DFT results

Q: What does r²SCAN+rVV10 give for a neutral missing Ga atom (VGa) (site 2 of 2) in GaCsSe2 (C2) (32-atom supercell, elemental reference states) (remark: doubtful: it includes the strain energy of another functional's geometry)?
A: The energy of formation is 4.12 eV.

Q: What does DFT-HSE06 give for the (010) surface of TiCu2 (Cmcm) (6.8 Å film)?
A: The N(E) within ~0.4 eV of E_F is 0.448 states/eV per atom.

Q: What does DFT-PBEsol give for the (11-20) surface of CsCaInBr6 (P312) (7.2 Å film)?
A: The IP is 6.83 eV.

Q: What does rigid-ion Morse (force field) give for NiMg4O5 (100) (C2/m) (t_film = 8.6 Å)?
A: The surface energy γ is 2.87 J/m².

Task: estimate the DFT (LDA) result for Pt substituting for Ti in L12 TiIr3 (Pm-3m) (1 in 8) (remark: doubtful: it includes the strain energy of another functional's geometry).
Answer: ΔE_sub 3.60 eV

Q: What does DFT-HSE06 give for P-site Si (SiP) in hexagonal BiPO4 (P3121) (1/6 substitution) (remark: doubtful: it includes the strain energy of another functional's geometry)?
A: The ΔE_sub is 2.02 eV.

Q: What does DFT-PBEsol give for a neutral missing Ta atom (VTa) in ZnPd9Ta2 (P4/mmm) (24-atom supercell, elemental reference states)?
A: The energy of formation is 3.28 eV.

Q: What does vdW-DF2 give for CeOBiS2 (100) (P4/nmm) (t_film = 8.1 Å)?
A: The N(E) within ~0.2 eV of E_F is 1.225 states/eV per atom, the spin polarization near the Fermi level is 74.71 % and the highest spin moment of any atom is 0.652 Bohr magnetons.

Task: estimate the DFT-PBEsol result for BiPtLa (11-20) (P63mc) (t_film = 9.4 Å).
Answer: IP 3.92 eV

Task: estimate the DFT-r2SCAN result for a neutral Si-on-Te antisite (SiTe) in a sheet of YSiTe3 (supercell size: 40 atoms).
Answer: net μ_spin per cell 2 Bohr magnetons and highest spin moment of any atom 0.564 Bohr magnetons

Q: What does DFT-r2SCAN give for GaCo4Se8 (001) (F-43m) (t_film = 5.0 Å)?
A: The surface energy γ is 0.41 J/m².

Q: What does r²SCAN+SOC give for Zr-site Ti (TiZr) (17-fold site) in Zr5CSb3 (P63/mcm) (1/20 substitution)?
A: The N(E) within ~0.4 eV of E_F is 0.522 states/eV per atom.

Task: estimate the DFT-PBEsol result for Nb2Ca2O7 (110) (C2/m) (t_film = 5.5 Å).
Answer: calculated min. direct gap 3.929 eV

Task: estimate the DFT-PBEsol result for a neutral missing Ir atom (VIr) in CuIrLa (C2/m) (supercell size: 36 atoms).
Answer: N(E) within ~0.4 eV of E_F 0.566 states/eV per atom

Q: What does r²SCAN+rVV10 give for a neutral Al-on-Ti antisite in Ti6Al2N (P-3m1) (27-atom cell, from the pure elements)?
A: The energy of formation is 0.32 eV.

Task: estimate the DFT (LDA) result for Ga2Co (010) (Cmcm) (t_film = 12.6 Å).
Answer: work function 4.27 eV